With r²SCAN, we obtain for monoclinic Pd11GdCa3NaO16 in #8 (remark: the magnetic order is undecided) a magnetic moment of 0.22 μB per atom.

Calculations on rhombohedral Sn3Na4GeP4 in #160 with r2SCAN+rVV10 yield a calculated density of 3.63 g/cm3 and a cohesive energy of 3.11 eV atom⁻¹.